Formula & Symmetry & System & Method & Remark & Result & experiment \\
\hline
tetragonal Ta2VC3 & I4/mmm & - & GGA-PBEsol & - & lowest zone-centre optic mode frequency (negative when imaginary) 133.4 cm-1 & - \\
rhombohedral Al4C3 & - & - & GGA-PBE & - & length of lattice vector a 3.354 Å; c-axis length 25.12 Å & a = 3.33, c = 24.98 Å (D7_1 type) \\
β-Si3N4 & P63/m & (0001) surface, 7.3 Å film & GGA-PBEsol & - & electron affinity 3.89 eV & Si3N4 (amorphous): electron affinity 2.1 eV \\
ZnS & Cm & neutral Zn vacancy (site 5 of 5), 30-atom cell & GGA-PBE & - & average outward displacement of the defect's nearest neighbors -0.027 Å; largest displacement of a host atom 0.074 Å & - \\
tetragonal Si3GeO8 & P-4m2 & - & GGA-PBEsol & - & V/N 18.0 Å³ per atom & - \\
tetragonal SiC & I-4m2 & V_Si^{0}, under +1% of biaxial strain in the (001) plane, 32-atom cell, Si-rich & RPBE & doubtful: it includes the strain energy of another functional's geometry & defect formation enthalpy ΔHf 7.36 eV & - \\
cubic Cs3RbH4 & Pm-3m & - & PW91 & doubtful: it includes the strain energy of another functional's geometry & energy of mixing ΔE_mix (reference states: RbH and CsH, both in space group Fm-3m) 7.474 meV per atom & - \\
brookite TiO2 & Pbca & (010) surface, 9.2 Å film & PBE+U & - & theoretical minimum direct band gap 3.071 eV & bulk TiO2 (brookite, Pbca): band gap 3.1 eV \\
KCrS2 & R-3m & (11-20) surface, 7.2 Å film & PW91 & - & largest on-site spin moment 2.840 μB & - \\
tetragonal Zr2Si & I4/mcm & (101) surface plane, 4.1 Å film & MACE-MPA-0 (machine-learned potential) & - & surface energy γ 1.89 J/m2 & - \\
CsTl3Sn2Cl12 & P-4m2 & - & r²SCAN & - & E_f -1.38 eV per atom & - \\
tetragonal Bi2GaAlSb4 & I-42m & - & DFT-LDA & - & V/N 34.3 Å³ per atom & - \\
Zr3NbN4 & I4/mmm & O substituting for N (site 3 of 4), 6.25% O & r²SCAN & - & length of lattice vector a 4.539 Å; c-axis length 18.27 Å; avg. dopant–NN distance (6 neighbors) 2.383 Å; volume change per atom 0.237 % & - \\
tetragonal Sc4InN5 & I4/mmm & Cd_In, 1 in 5 & r²SCAN & doubtful & net spin magnetic moment per cell 0.409 μB; largest on-site spin moment 0.065 μB & - \\
In3W & Fm-3m & - & GGA-PBE & doubtful: the cell and its end members may not have kept one structure & alloy formation energy referenced to the Im-3m phases of tungsten and indium 919.5 meV per atom & - \\
HfTa2NbC4 & P2/m & neutral Ta vacancy (site 2 of 2), 32-atom cell, from the pure elements & r²SCAN & doubtful: it includes the strain energy of another functional's geometry & defect formation enthalpy ΔHf 5.15 eV & - \\
rhombohedral MgCd3ZnTe5 & R3m & (11-20) surface plane, 9.0 Å film & LAK & - & E_vac − E_VBM 5.58 eV & - \\
β-Y2Si2O7 & - & - & vdW-DF-cx & doubtful: it includes the strain energy of another functional's geometry & E_f -3.36 eV per atom & - \\
RuNiAl2 & - & thin film exposing the (110) face, about 10 Å thick, with Co for the outermost Al & GGA-PBEsol & - & density of states N(E) averaged over approximately EF ± 0.2 eV 0.932 states/eV per atom; near-EF spin polarization -41.38 %; largest on-site spin moment 1.724 μB & - \\
monoclinic W2TiVS5Te3 & Cm & - & DFT-LDA & doubtful: it includes the strain energy of another functional's geometry & E_f -0.75 eV per atom & - \\
monoclinic WMo2S3Se3 & Cm & - & PET-OMAD-S+D3(BJ) (machine-learned potential) & - & E_f -0.86 eV per atom & - \\
MnNbAs2 & P-3m1 & (11-20) surface, 6.8 Å film & PW91 & - & density of states N(E) averaged over approximately EF ± 0.2 eV 0.912 states/eV per atom; near-EF spin polarization -26.75 %; largest on-site spin moment 3.353 μB & - \\
rhombohedral CdZnSSe & R3m & V_S^{0}, 28-atom cell, from the pure elements & MACE-MPA-0 (machine-learned potential) & - & defect formation enthalpy ΔHf 2.43 eV & - \\
KScO2 & R-3m & (11-20) surface, 6.4 Å film & DFT-LDA & - & surface energy γ 1.24 J/m2 & - \\
tetragonal BaSrTa2O6 & P4/mmm & N_O (site 1 of 3), 1 in 24 & r²SCAN & - & density of states N(E) averaged over approximately EF ± 0.4 eV 0.227 states/eV per atom & - \\
orthorhombic W2GeSi3 & Amm2 & (010) surface plane, 4.6 Å film & GGA-PBEsol & - & average nearest-neighbour interatomic distance 2.553 Å; height difference between the highest and lowest nuclei in the film 3.087 Å; minimum atomic pair distance r_min 2.527 Å & - \\
rhombohedral AgNbO3 & R-3 & - & GGA-PBE & - & length of lattice vector a 5.390 Å; c-axis length 16.60 Å; density 5.936 g cm⁻³; average nearest-neighbour interatomic distance 2.014 Å; mean bond length at the Ag site for 6-fold coordination 2.531 Å & AgNbO3 (phase not stated): density 6.8 g/cm³ (theoretical (X-ray) density) \\
cubic VAg3 & Pm-3m & (111) surface plane, 9.5 Å film & GGA-PBE & - & magnetic moment per atom 0.88 μB/atom & - \\
wurtzite CdTe & P63mc & Ga substituting for Cd, 25% Ga & SCAN & - & theoretical energy of the lowest unoccupied state relative to the highest occupied state 0.000 eV & - \\
Sb4SeTe5 & P2/m & sheet, 3 layers & RPBE+D3 & - & E_vac − E_VBM 4.43 eV & - \\
Nb2CSb MAX phase & - & (11-20) surface plane, 6.6 Å film & r²SCAN & - & work function 4.08 eV & - \\
monoclinic SnGe & P2_1/m & (010) surface plane, 8.8 Å film, hydrogen-capped & DFT-LDA & - & E_vac − E_VBM 4.55 eV & - \\